Al4TaN5 [P3m1], (0001) surface / r2SCAN (remark: may be polar) / surface energy per unit area 2.26 J/m^2